First-principles data

Calculations on N2H4 adsorbed on the Rh (211) facet with rev-vdW-DF2 yield a shortest adsorbate-to-substrate N–Rh bond distance of 2.15 angstrom, a largest N-H bond length inside the adsorbate of 1.04 angstrom and a N–N bond length in the adsorbate of 1.46 angstrom.